We ran DFT (r2SCAN) on Sc2Zn3Ga4 (#64) and found that its plasma frequency is 4.03 eV, its rms Fermi velocity is 5.52 ×10⁵ m/s, its resistivity times mean free path is 17.9 ×10⁻¹⁶ Ω m², its lowest plasma frequency is 3.52 eV, its highest plasma frequency is 4.34 eV and its resistivity times mean free path along best axis is 15.6 ×10⁻¹⁶ Ω m².
When Sc2ZnS (#63) is calculated with DFT (r2SCAN), the plasma frequency is 3.39 eV, the rms Fermi velocity is 3.72 ×10⁵ m/s, the resistivity times mean free path is 17.4 ×10⁻¹⁶ Ω m², the lowest plasma frequency is 2.71 eV, the highest plasma frequency is 3.77 eV and the resistivity times mean free path along best axis is 14.4 ×10⁻¹⁶ Ω m².
We ran DFT (r2SCAN) on LaCo2Zn (#160) and found that its plasma frequency is 3.55 eV, its rms Fermi velocity is 4.09 ×10⁵ m/s, its resistivity times mean free path is 17.7 ×10⁻¹⁶ Ω m², its lowest plasma frequency is 2.71 eV, its highest plasma frequency is 3.90 eV and its resistivity times mean free path along best axis is 15.0 ×10⁻¹⁶ Ω m².
When Ta2RuAu (#139) is calculated with DFT (r2SCAN), the plasma frequency is 6.11 eV, the rms Fermi velocity is 5.86 ×10⁵ m/s, the resistivity times mean free path is 8.24 ×10⁻¹⁶ Ω m², the lowest plasma frequency is 5.84 eV, the highest plasma frequency is 6.24 eV and the resistivity times mean free path along best axis is 7.92 ×10⁻¹⁶ Ω m².